Simulation summary

Task: estimate the LAK on r2SCAN geometries result for a Ga atom (bonded to 4 O; 3.79 Å from the defect) at interstitial H (charge -1; as a hydroxyl; nearest metals Zn at 2.5 Å, In at 2.7 Å, In at 2.7 Å, Zn at 3.1 Å and In at 3.3 Å) in low-density amorphous InGaZnO4 (5.24 g/cm³) (remark: such values missed their lab check; a learned potential made the glass; it may ionize in a larger cell; metals trap two of the electrons, and in HSE06 such forms are almost never as stable as charge +1; includes a lasting rearrangement of the glass).
Answer: ⁷¹Ga QCC (C_Q) 20.2 MHz